First-principles data

adsorbed MoO₂Cl on the Si-terminated (110) surface of Mo₃Si at a preadsorbed Si coverage of 17.7 atoms nm⁻², A = 1.35 nm² / rev-vdW-DF2 (remark: the search may have missed a lower arrangement of the layer) / shortest Mo–Si bond length between adsorbate and surface 2.51 Å / shortest O–Si bond length between adsorbate and surface 1.62 Å / d(Mo–Cl) in the adsorbate 2.30 Å / d_max(Mo-O) within the adsorbate 2.42 Å